Within r²SCAN, Sr2Zn5Ge3 (space group P4mm, #99) is found to have a DOS at the Fermi level of 0.24 per eV per atom.
Within GW (G0W0@r²SCAN), KHSeO3 (space group P-1, #2) is found to have a calculated minimum direct band gap of 7.56 eV, a Z factor at the valence band edge of 0.80, a CBM quasiparticle weight Z of 0.83, a calculated band gap including spin-orbit coupling of 7.35 eV and a calculated min. direct gap (incl. SOC) of 7.55 eV.
BaCuBi (space group P-6m2, #187) was studied in r²SCAN+rVV10, where its worst-axis ρ_0λ equals 599 ×10⁻¹⁶ Ω m².
PbGa2UBr8 (space group P2/m, #10) was studied in r²SCAN+U shifted to the HSE06 gap, where its zero-frequency electronic refractive index equals 2.04, its electronic contribution to the dielectric constant equals 4.17, its real part of the complex refractive index at 589 nm equals 2.21, its long-wavelength refractive-index anisotropy equals 0.174, its birefringence (λ = 589 nm) equals 0.320 and its lowest photon energy with direct absorption coefficient α_dir ≥ 1 μm⁻¹ equals 2.23 eV.